Simulation summary

PBEsol predicts that AlIn₅Sb₆ (R3) (remark: without LO-TO splitting) has a highest zone-center phonon of 287 cm-1.
PET-OMAD-S (machine-learned potential) predicts that AgMg₂Ni (Fm3̄m) (remark: without LO-TO splitting) has a highest zone-center phonon of 283 cm-1.
MACE-MPA-0 (machine-learned potential) predicts that AlCuW (Imma) (remark: without LO-TO splitting) has a highest zone-center phonon of 503 cm-1.
PBEsol predicts that Ba₂FO₃Sc (P4/nmm) (-2.4% uniaxial deformation along [001], cell otherwise fixed) (remark: without LO-TO splitting) has a highest zone-center phonon of 607 cm-1.
PBEsol predicts that As₂BaO₈Pt (C2/m) (remark: without LO-TO splitting) has a highest zone-center phonon of 884 cm-1.
SevenNet-0 (machine-learned potential) gives NbPtTi₂ (Fm3̄m) (remark: without LO-TO splitting) a highest zone-center phonon of 161 cm-1.
r2SCAN gives AsCl₃Mg₃ (Pm3̄m) (remark: without LO-TO splitting) a highest zone-center phonon of 301 cm-1.
HSE12 predicts that PdV (Pmma) (remark: without LO-TO splitting) has a highest zone-center phonon of 229 cm-1.
r2SCAN gives α-NbPd₃ (remark: without LO-TO splitting) a highest zone-center phonon of 207 cm-1.
PBEsol predicts that CRu₃Ti (Pm3̄m) (lattice fixed to that of ZrRu₃C) (remark: without LO-TO splitting) has a highest zone-center phonon of 529 cm-1.
PBEsol gives Pt8B3C (P4/mmm) (remark: without LO-TO splitting) a highest zone-center phonon of 494 cm-1.
r2SCAN gives Ag₃NbS₂Te₂ (C2) (remark: without LO-TO splitting) a highest zone-center phonon of 397 cm-1.